r2SCAN gives rhombohedral Ca4Pt3Ag in R-3m a CIE 1976 lightness of 84, a color coordinate a* of -1, a b* coordinate in CIELAB colour space of 6 and a CIELAB chroma C* of 6.
r2SCAN gives tetragonal ErPd2Si2 in I4/mmm a CIE 1976 lightness of 78, a color coordinate a* of 3, a b* coordinate in CIELAB colour space of 11 and a CIELAB chroma C* of 11.
r2SCAN gives tetragonal NiRh5Al4 in P4/mmm a CIE 1976 lightness of 79, a color coordinate a* of 1, a b* coordinate in CIELAB colour space of 2 and a CIELAB chroma C* of 2.
r2SCAN predicts that tetragonal La2Ni4ZnP3 in P-4m2 has a CIE 1976 lightness of 71, a color coordinate a* of 0.00, a b* coordinate in CIELAB colour space of -1 and a CIELAB chroma C* of 1.
r2SCAN gives tetragonal Sc2Mg in I4/mmm a CIE 1976 lightness of 82, a color coordinate a* of -3, a b* coordinate in CIELAB colour space of 4 and a CIELAB chroma C* of 5.
r2SCAN predicts that tetragonal LaGeSi in I-4m2 has a CIE 1976 lightness of 79, a color coordinate a* of 4, a b* coordinate in CIELAB colour space of 7 and a CIELAB chroma C* of 8.
r2SCAN gives orthorhombic CoNi2 in Immm a CIE 1976 lightness of 84, a color coordinate a* of 2, a b* coordinate in CIELAB colour space of -2 and a CIELAB chroma C* of 2.
r2SCAN predicts that cubic Sr12Ag6Al in Im-3 has a CIE 1976 lightness of 81, a color coordinate a* of 1, a b* coordinate in CIELAB colour space of 2 and a CIELAB chroma C* of 2.
r2SCAN predicts that orthorhombic CuGa6 in Cmcm has a CIE 1976 lightness of 93, a color coordinate a* of 0.00, a b* coordinate in CIELAB colour space of 1 and a CIELAB chroma C* of 1.
r2SCAN predicts that monoclinic CaIrZn in C2/m has a CIE 1976 lightness of 77, a color coordinate a* of -2, a b* coordinate in CIELAB colour space of 1 and a CIELAB chroma C* of 2.
r2SCAN predicts that orthorhombic CaPd5As2 in Immm has a CIE 1976 lightness of 76, a color coordinate a* of -2, a b* coordinate in CIELAB colour space of 6 and a CIELAB chroma C* of 6.
r2SCAN gives tetragonal Sr2ScRh4As3 in P-4m2 a CIE 1976 lightness of 72, a color coordinate a* of 5, a b* coordinate in CIELAB colour space of -2 and a CIELAB chroma C* of 5.